We ran harmonic transition-state theory on optB88-vdW//rev-vdW-DF2 on the reaction CH3CNHCH2* → CH3CNCH2* + H* on Ni-terminated δ-Ni2Si(100) (axes b < a < c) (remark: the same calculation in rev-vdW-DF2 missed its lab check on barriers) and found that its lg(k_fwd/s⁻¹) at 200 °C is -0.2, its lg(k_fwd/s⁻¹) at 300 °C is 2.1, its lg(k_fwd/s⁻¹) at 400 °C is 3.7 and its log10 of the backward rate constant in site⁻¹ s⁻¹ at 300 °C and unit coverages is 3.1.
We ran r2SCAN on cubic rocksalt (B1) AlN with 16.7% gadolinium substitution on the cation sublattice (fully relaxed, single Al40Gd8N48 SQS) (remark: the same calculation in r2SCAN+rVV10 missed its lab check) and found that its ΔE vs. wurtzite (B4) is 452.5 meV per formula unit.
When a Ga atom (bonded to 4 O; 3.46 Å from the defect) at an O vacancy (charge 0; the missing O was bonded to 2 In and 1 Zn; nearest metals Zn at 1.7 Å, In at 1.8 Å, In at 2.2 Å, Zn at 2.7 Å and Zn at 3.1 Å) in InGaZnO4 in the amorphous phase is calculated with r2SCAN (remark: such values missed their lab check; a learned potential made the glass), the NQCC C_Q for Ga-71 is 13.4 MHz and the η_Q is 0.80.
When the reaction Ir(EtCp)(CO)2* + O* → Ir(CO)2* + cyclo[C(CH2CH3)(O)CHCHCHCH]* on Ir(111) is calculated with harmonic transition-state theory on optB88-vdW//rev-vdW-DF2 (remark: the same calculation in rev-vdW-DF2 missed its lab check on barriers; the saddle is only one stage's, and another may be higher; a lower path, on which other bonds change too, may exist; a much lower path may exist; DFT didn't follow the whole path), the base-10 logarithm of the per-site forward rate constant in s⁻¹ at 200 °C and unit coverages is -3.2, the base-10 logarithm of the per-site forward rate constant in s⁻¹ at 300 °C and unit coverages is -0.4, the base-10 logarithm of the per-site forward rate constant in s⁻¹ at 400 °C and unit coverages is 1.7 and the log10 of the backward rate constant in site⁻¹ s⁻¹ at 300 °C and unit coverages is 1.1.
We ran rev-vdW-DF2//r2SCAN+rVV10 on the reaction [C6H17N2Si]* + Hf(NEtMe)4 → NEtMe* + [C6H17N2Si]Hf(NEtMe)3* (Hf(NEtMe)4 = tetrakis(ethylmethylamido)hafnium) at a full inhibitor layer of bis(dimethylamino)dimethylsilane (bound by SiMe2(NMe2)2 → SiC6H17N2* + ½ H2; 1.9 per nm²) on bare Ru(0001) (1.57 nm² cell) (remark: not checked against measurements; from a constrained structure, not a true saddle) and found that its ΔE_TS (vs. separated reactants) is 2.72 eV and its reaction barrier from the adsorbed state is 3.40 eV.
When Si–H oxidation in Si(GeH3)(SiH3)2–H (SiGe model cluster) by HO2⁻(aq) (+3 explicit H2O, 1 M etchant, 1-step oxidation, alternative to the lowest route found) is calculated with r2SCAN-D4/SMD//B3LYP-D4 (remark: this method missed its lab check), the Gibbs free energy of activation ΔG‡ at 25 °C for the greatest climb from the reactants or any previously reached minimum is 47.9 kJ mol⁻¹.
When a freestanding (100) thin film (t = 1.86 nm) of NiAl in Pm-3m (13 atomic planes, both outermost planes Al, [011] transport at 300 K) is calculated with r2SCAN (remark: not checked against measurements), the ballistic Landauer conductance per width is 23.7 G₀/nm, the ballistic conductance per unit area is 0.986 ×10¹⁵ S/m², the (G_bal/A)/(G_bal/A)_bulk is 0.959 and the σ/σ_bulk in the constant relaxation time approximation with τ = τ_bulk is 0.939.
When the initial uptake of tetrakis(dimethylamido)hafnium after the inhibitor trichloro(propyl)silane (100 Pa; a full layer wherever it stays) on bare W(110) versus amorphous Si3N4 with 4.3 NH2 and 4.3 NH per nm² (precursor at 10 Pa) is calculated with transition-state theory on optB88-vdW//r2SCAN+rVV10 (no better than guessing on published processes) (remark: r2SCAN+rVV10 missed its lab check on sticking probabilities; first steps on ideal surfaces, not a film's selectivity; one patch of a glass that a learned potential made; the limits are for a further step that takes 1 s or no time; the slab has a lower form; this approach missed its lab check on selectivity; uptake on Si3N4 is rough; uptake on W(110) is rough), the lower limit of log10 of the uptake-rate ratio W(110)/Si3N4 at 250 °C is 21.9 and the upper bound of log_10(r_W(110)/r_Si3N4), r = uptake rate, at 250 °C is 25.1.
When Hf substituting for one Co atom at a depth of 0.1 Å in Co/Si-terminated CoSi(100) is calculated with BEEF-vdW on rescaled rev-vdW-DF2 geometries (remark: the same calculation in rev-vdW-DF2 missed its lab check on pure metals; the clean slab may be magnetic), the Hf-for-Co substitutional energy E_subst (reference states: pure solid Hf, pure ferromagnetic solid Co) is 0.70 eV.
When Pt on Ni's site in NiSi in Pnma is calculated with RPBE + defect scattering theory (remark: not checked against measurements), the average residual resistivity per at.% over crystal directions, dilute limit is 1.81 μΩ cm per at.%.
When bis(cyclopentadienyl)dihydridomolybdenum adsorbed on pristine W(110) (A = 1.13 nm² per cell) is calculated with optB88-vdW//r2SCAN+rVV10 (remark: not checked against measurements; the adsorbed molecule has a nearly broken bond), the adsorption energy of the intact molecule, negative when bound is -4.62 eV.
We ran r2SCAN + T-matrix and Boltzmann transport on interstitial Fe in alpha-Ga2O3 in R-3c (charge +2, 4 unpaired electrons, no free-carrier scattering, 1e20 defects/cm³, averaged over directions) (remark: this method missed its lab check on dopants that give free carriers; the defect's scattering is probably a little low; leaves out scattering by the defect's spin or reorientation) and found that its lattice thermal conductivity κ_L at 200 K is 18.7 W m-1 K-1, its lattice thermal conductivity κ_L at 400 K is 9.59 W m-1 K-1 and its lattice thermal conductivity κ_L at 600 K is 6.64 W m-1 K-1.
When a substitutional C impurity at the O site in wurtzite ZnO in P63mc (charge 0, spin 1, about C1 symmetry, nucleus: O with 4 Zn at 1.97 to 2.00 Å, 3.18 Å from the atom with the most spin, mean of 2 alike) is calculated with HSE06, the isotropic hyperfine parameter a for ¹⁷O is -10.6 MHz, the axial component of the ¹⁷O hyperfine tensor, (A∥ − A_iso)/2 is -3.53 MHz, the Voronoi spin population of the atom is 0.042 electrons, the PAW-sphere s spin population of the atom is 0.003 electrons and the integrated p spin density inside the atomic PAW sphere is 0.035 electrons.
When an O atom (bonded to 2 In and 2 Zn; 2.96 Å from the defect) at interstitial H (charge -1; as a hydroxyl; nearest metals Zn at 2.6 Å, In at 2.8 Å, In at 2.9 Å, In at 3.1 Å and In at 3.1 Å) in amorphous In-Ga-Zn oxide (In:Ga:Zn = 5:1:3) is calculated with r2SCAN (remark: not checked against measurements; a learned potential made the glass; metals trap two of the electrons, and in HSE06 such forms are almost never as stable as charge +1; includes a lasting rearrangement of the glass; without the cell's charged background, about 0.2 eV higher per unit of positive charge; with the core hole its sign may differ), the ΔE_B(O 1s, initial state) with respect to the pristine-film O average is 0.03 eV and the initial-state contribution to the O 1s binding energy shift, referenced to the same atom with no defect present is -0.19 eV.
When a free pair of neutral silver and osmium atoms (interaction energy as a fraction of the bare internuclear repulsion, lowest state identified) is calculated with scalar-relativistic r2SCAN (remark: not checked against measurements; lacks spin-orbit coupling, which matters here), the Coulomb screening factor for atoms 1.8 Å apart is 0.000222, the Coulomb screening factor for atoms 2 Å apart is 5.38e-05, the Coulomb screening factor for atoms 2.2 Å apart is -2.98e-05 and the Coulomb screening factor for atoms 2.4 Å apart is -6.62e-05.
We ran PBEsol on a substitutional Ge impurity at the Co site in CoSi2 in Fm-3m (remark: not checked against measurements) and found that its ΔE_f relative to the most stable Ge site (Co-rich limit set by E_f = 0 for a native defect) is 1.08 eV, its ΔE_f relative to the most stable Ge site (Si-rich limit set by E_f = 0 for a native defect) is 0.00 eV and its defect formation energy relative to the lowest-energy Ge site, with chemical potentials halfway between their extremes is 0.44 eV.
We ran r2SCAN+rVV10 on a single Cu adatom on a 1-ML pseudomorphic Ir overlayer on Rh(111) (remark: not checked against measurements; the program warned about an electronic state; the slab's magnetism may be an artefact; the added element's arrangement is assumed) and found that its lowest-barrier direction's hop activation energy is 0.159 eV.
We ran LAK on r2SCAN geometries on a Ga atom (neighbours O at 1.79, 1.81 and 1.83 Å; nearest metal Zn at 3.04 Å; 1.88 Å from the defect) at an O vacancy (charge +1; the missing O was bonded to 1 Ga and 2 Zn; nearest metals Zn at 1.7 Å, Ga at 1.9 Å, Zn at 2.5 Å, Zn at 3.4 Å and Zn at 3.4 Å) in amorphous Ga-Zn oxide (Ga:Zn = 1:2) (remark: not checked against measurements; a learned potential made the glass; the isotropic part lacks core polarization; this form is never the stable one in HSE06) and found that its ⁶⁹Ga isotropic HFC constant is 494 MHz, its principal value of A(⁶⁹Ga) with the smallest magnitude is 443 MHz, its ⁶⁹Ga HFC tensor principal value of intermediate magnitude is 444 MHz and its largest-magnitude principal value of the ⁶⁹Ga hyperfine tensor is 594 MHz.
We ran r2SCAN+rVV10 on the reaction SiCl3* → SiCl2* + Cl* (decomposition of an adsorbed fragment; the group's Cl moves to a surface Ge atom that is two bonds from its site, and its Si atom bonds to a surface Ge atom that is two bonds from its site) at the two atoms of one dimer (Ge-SiCl3 and Ge-Cl) on otherwise clean Si(001)-(2×1) with all first-layer atoms being Ge (A = 2.36 nm² per surface cell) (remark: not checked against measurements) and found that its reaction energy to the product, at the best site found is 0.01 eV.
When a freestanding Hf0.5Zr0.5O2 membrane with (011) faces and 8 cation layers, derived from the polar oIII polymorph (Pca2_1) (polar axis: c, ordering: alternate Hf and Zr planes, adsorbate loading per face: 2 H2O per 37 Å²) is calculated with r2SCAN+rVV10 (remark: not checked against measurements; includes the effect of the field from its faces' net charge; it may have no barrier to the lower form; only metastable), the half the slab's total excess 2D stress along the 5.25 Å lattice vector (tensile positive) is -1.20 N/m, the excess in-plane normal force per unit width per face perpendicular to the 5.25 Å cell edge (positive in tension) is 0.37 N/m and the absolute off-diagonal in-plane component of the excess stress tensor per face, with one axis along the 5.25 Å cell edge is 0.12 N/m.
When an O atom (bonded to 3 Al at 1.79 to 1.90 Å; 3.4 Å from the defect's centre; 3.8 Å into the amorphous Al2O3 from the interface) at an O vacancy (charge +2; 4.4 Å into the amorphous Al2O3 from the interface) in a stack of a-Al2O3/a-SiO2 stack is calculated with HSE06 (remark: one small model of the interface; includes a wider rearrangement of the stack), the ground-state intrinsic atomic orbital charge q_IAO of O is -0.90 e.
When a C atom (bonded to H, 2 C and Hf; one of 5 alike) of intact adsorbed HfCp(NMe2)3 on Mo(110) with one threefold-site O atom per two top-layer Mo atoms (2×1 periodicity) (0.89 nm⁻² coverage) is calculated with r2SCAN ΔSCF on r2SCAN+rVV10 geometries (remark: not checked against measurements; at best metastable, as a reacted form is lower; the hole is probably overscreened in this small cell; a charge-transfer final state, so the main line may lie higher), the core-level C 1s binding-energy shift (relative to C bonded to H, 2 C and Hf in gaseous HfCp(NMe2)3, after adding the adsorbate-free surface's work function) is 0.18 eV and the final-state (screening) part of the C 1s shift (relative to C bonded to H, 2 C and Hf in gaseous HfCp(NMe2)3, after adding the adsorbate-free surface's work function) is -1.29 eV.
When gaseous InMeBr2 (name: dibromo(methyl)indium) is calculated with B2GP-PLYP-D3(BJ)//ωB97X-D3(BJ) (remark: not checked against measurements), the first vertical ionization energy is 10.17 eV, the AIE is 9.49 eV, the VEA is 0.34 eV, the adiabatic electron affinity E_ea is 1.64 eV and the anion vertical detachment energy is 2.59 eV.
When ethylenediamine-mediated hydrolysis of the organosilicate low-k model compound SiF3–CH3 at its Si–C bond in aqueous medium (associative pathway, 3 additional explicit waters, etchant concentration 1 mol/L) is calculated with ωB97M-V/C-PCM//B3LYP-D4 (remark: this method missed its lab check; in ωB97M-V/SMD it lies below a neighboring minimum, so is no barrier from that side), the ΔG‡(TS1) vs. separated reactants (Si–O formation + H transfer, 25 °C) is 30.5 kJ mol⁻¹.